Computed values

With HSE06@PBE, we obtain for an atomically thin sheet of CdI2-type HfSe<sub>2</sub> (5-layer) an ionization potential (IP) of 5.88 eV.
With TPSS, we obtain for an atomically thin sheet of LaBiO<sub>2</sub>I<sub>2</sub> (remark: doubtful) an ionization potential (IP) of 6.50 eV.
Calculations on a sheet of SnSSe [Cm] (2 layers) with HSE06@PBE (remark: doubtful) yield an ionization potential (IP) of 6.51 eV.
With LDA, we obtain for the (11-20) surface of PbCdTe<sub>2</sub> [R-3m] (4.4 Å slab) an ionization potential (IP) of 5.05 eV.
With LDA, we obtain for an atomically thin sheet of Ga<sub>4</sub>TeSe<sub>3</sub> [P2/m] (number of layers: 1) (remark: doubtful) an ionization potential (IP) of 5.66 eV.
With PBEsol, we obtain for the (100) surface of tetragonal rutile SnO<sub>2</sub> (7.2 Å slab) an ionization potential (IP) of 8.00 eV. As measured, SnO2 (P42/mnm) has an ionisation energy of 8.6 eV.
With PBE, we obtain for the (11-20) surface of PbSiGe<sub>2</sub> [R3m] (4.2 Å slab) an ionization potential (IP) of 4.65 eV.
With LDA, we obtain for the (11-20) surface of RbLaCl4 [R-3m] (10.2 Å film) an ionization potential (IP) of 7.05 eV.
With BLYP, we obtain for the (100) surface of B3N2As [Imm2] (8.6 Å film) an ionization potential (IP) of 5.52 eV.
With PBEsol, we obtain for the (010) surface of monoclinic Ga<sub>2</sub>S<sub>3</sub> (6.4 Å slab) an ionization potential (IP) of 6.08 eV.
With LAK, we obtain for a (110) film of HgSe (about 9 Å thick, with Te for the outermost Se) an ionization potential (IP) of 4.85 eV.
Calculations on the (10-11) surface of GaAlO<sub>3</sub> [R-3] (16.1 Å slab) with revPBE+D3(BJ) yield an ionization potential (IP) of 6.87 eV.
Calculations on the (100) surface of In<sub>2</sub>Te<sub>5</sub> [I4/m] (12.0 Å slab) with PBE yield an ionization potential (IP) of 5.36 eV.
With PBE+D3(BJ), we obtain for the (11-20) surface of InAlN<sub>2</sub> [P3m1] (9.9 Å slab) an ionization potential (IP) of 5.28 eV.
With LDA, we obtain for an atomically thin sheet of TiSSe [P6<sub>3</sub>mc] (2-layer) (remark: doubtful) an ionization potential (IP) of 6.42 eV.
Calculations on the (101) surface of Bi<sub>2</sub>O<sub>2</sub>Se [I4/mmm] (11.1 Å slab) with HSE06@PBE yield an ionization potential (IP) of 5.10 eV. As measured, Bi2O2Se (I4/mmm) has an ionisation energy of 5.1 eV (n-type, valence band level).
Calculations on a sheet of GeSSe [P3m1] (1 layer) with r2SCAN (remark: doubtful) yield an ionization potential (IP) of 6.31 eV.
With r2SCAN+rVV10, we obtain for the (110) surface of Pb2SSe [P4/mmm] (11.9 Å film) an ionization potential (IP) of 4.43 eV.
Calculations on the (100) surface of InGaP2 [Pmn21] (8.1 Å film) with PBEsol+D3(BJ) yield an ionization potential (IP) of 5.49 eV.
With PBEsol+D3(BJ), we obtain for an atomically thin sheet of Cd<sub>2</sub>HgCl<sub>6</sub> [C2/m] (number of layers: 1) an ionization potential (IP) of 7.71 eV.
Calculations on a sheet of WMoSe3Te with PBE (remark: doubtful) yield an ionization potential (IP) of 5.28 eV.
With r2SCAN, we obtain for a sheet of Al4Ga2TeSe5 (remark: doubtful) an ionization potential (IP) of 6.25 eV.
Calculations on an atomically thin sheet of Sb<sub>2</sub>Te<sub>3</sub> [R-3m] (number of layers: 1) with PBE+D3(BJ) yield an ionization potential (IP) of 4.89 eV.
Calculations on the (11-20) surface of Cd2HgSeTe2 [P3m1] (9.0 Å film) with HSE06 yield an ionization potential (IP) of 5.80 eV.